LAK run on MgAl2O4 (I41/amd), H substituting for O, 1 in 16 (remark: doubtful: it includes the strain energy of another functional's geometry) finished: substitution energy = 8.30 eV
r2SCAN run on potassium gold sulfide KAuS3 (C2/c, No. 15), strontium on the potassium site, 1 in 6 (remark: doubtful: a missing or small moment may come from starting with too little spin, or none) finished: substitution energy = -0.56 eV
r2SCAN+rVV10 run on SrZrGeO5 (C2/c), Ta substituting for Zr, 1 in 4 finished: substitution energy = 3.03 eV
r2SCAN+SOC run on magnesium titanium iridium boride Mg2TiIr5B2 (P4/mbm, No. 127), silver on the iridium site (4-fold site), 1 in 20 (remark: doubtful: it includes the strain energy of another functional's geometry) finished: substitution energy = 2.33 eV
BEEF-vdW run on Rh7Sn (Fm-3m), In substituting for Sn, 1 in 4 (remark: doubtful: it includes the strain energy of another functional's geometry) finished: substitution energy = 0.42 eV
r2SCAN+rVV10 run on WTi2SiC4 (P3m1, No. 156), tantalum on the tungsten site, 1 in 4 finished: substitution energy = -1.47 eV
r2SCAN+D3(BJ) run on tin zinc oxide Sn7ZnO8 (Amm2, No. 38), aluminum on the tin site (site 2 of 5), 1 in 14 finished: substitution energy = -1.54 eV
HSE06 run on Ge3Zr2TiO9 (P3, No. 143), gallium on the germanium site (site 2 of 3), 1 in 9 finished: substitution energy = 0.48 eV
PBEsol run on lanthanum nickel gold antimonide La2Ni4AuSb3 (P-4m2, No. 115), mercury on the gold site, 1 in 4 finished: substitution energy = 0.27 eV
r2SCAN run on SiGe (P4_122, No. 91), antimony on the silicon site, 1 in 32 (remark: doubtful) finished: substitution energy = 0.95 eV
PBEsol run on intermetallic OsGa2 (Fddd, No. 70), cadmium on the gallium site, 1 in 24 finished: substitution energy = 1.97 eV
PET-MAD-S 1.6 (machine-learned potential) run on intermetallic Zr4NbNi5Sn5 (R3m, No. 160), cadmium on the tin site (site 5 of 5), 1 in 15 finished: substitution energy = 1.69 eV
r2SCAN run on intermetallic HfCo2 (Fd-3m, No. 227), molybdenum on the cobalt site, 1 in 16 (remark: doubtful: it includes the strain energy of another functional's geometry) finished: substitution energy = 0.30 eV
PBEsol run on Cr2AlC MAX phase, palladium on the chromium site, 1 in 16 (remark: doubtful: the cells may be in different spin or electronic states, so their differences needn't come from the stated change) finished: substitution energy = 1.05 eV
PET-OMat-S+D3(BJ) (machine-learned potential) run on HgZn2S2Te (P3m1), Se substituting for Te (next to 4 Zn), 1 in 8 finished: substitution energy = -0.73 eV
vdW-DF2 run on strontium thallium oxide SrTl2O2 (R-3m, No. 166), lead on the thallium site, 1 in 14 (remark: doubtful: it includes the strain energy of another functional's geometry) finished: substitution energy = 0.64 eV
SCAN+rVV10 run on cubic BAs (F-43m, No. 216), chlorine on the arsenic site, 1 in 27 finished: substitution energy = 4.26 eV
r2SCAN run on KAsS3 (P1, No. 1), chlorine on the sulfur site (2-fold site), 1 in 18 finished: substitution energy = 0.09 eV
PBEsol run on Cs2GeClBr5 (I4mm, No. 107), tin on the germanium site, 1 in 4 finished: substitution energy = -1.04 eV
r2SCAN run on clinopyroxene LiFeSi2O6 (C2/c, No. 15), germanium on the iron site, 1 in 4 (remark: not the ground state; doubtful: two programs disagree under PBEsol) finished: substitution energy = 0.28 eV
PET-OMat-S (machine-learned potential) run on chalcopyrite CdGeP2 (I-42d, No. 122), zinc on the germanium site, 1 in 8 finished: substitution energy = 0.61 eV
HSE06 run on BaSb2P (C2/m, No. 12), potassium on the barium site, 1 in 8 (remark: doubtful: it includes the strain energy of another functional's geometry) finished: substitution energy = 2.04 eV
vdW-DF2 run on Ca5Ge3H (Fmmm, No. 69), bismuth on the germanium site (9-fold site), 1 in 12 (remark: doubtful: it includes the strain energy of another functional's geometry) finished: substitution energy = -0.19 eV
HSE06 run on NiAs-type AlAs (P63/mmc), Na substituting for Al, 1 in 18 (remark: doubtful: it includes the strain energy of another functional's geometry) finished: substitution energy = 1.42 eV
LDA run on hafnium niobium vanadium carbide Hf2Nb2VC5 (R3m, No. 160), tungsten on the vanadium site, 1 in 4 (remark: doubtful: it includes the strain energy of another functional's geometry) finished: substitution energy = 0.57 eV
PBEsol run on titanium tantalum tungsten nitride TiTa2WN4 (P3m1, No. 156), niobium on the tantalum site (site 1 of 2), 1 in 8 finished: substitution energy = -0.05 eV
HSE06 run on SnPSe3 (P21/c), Si substituting for Sn, 1 in 8 finished: substitution energy = 1.26 eV
HSE06 run on intermetallic ZrPt6Sn (P4/mmm, No. 123), hafnium on the zirconium site, 1 in 4 finished: substitution energy = -0.15 eV
r2SCAN run on D03 Fe3Ga (Fm-3m), Hg substituting for Ga, 1 in 8 finished: substitution energy = 1.87 eV
MACE-MPA-0 (machine-learned potential) run on NaP2SbS6 (P21), Ge substituting for P (site 1 of 2), 1 in 8 finished: substitution energy = 0.41 eV
HSE06 run on TiRuPtAl (P4mm), Mn substituting for Ti, 1 in 8 (remark: doubtful: it includes the strain energy of another functional's geometry) finished: substitution energy = 0.37 eV
r2SCAN+SOC run on intermetallic Sc3CoAl3Sn2 (P31m, No. 157), indium on the aluminum site, 1 in 9 (remark: doubtful: it includes the strain energy of another functional's geometry) finished: substitution energy = 0.55 eV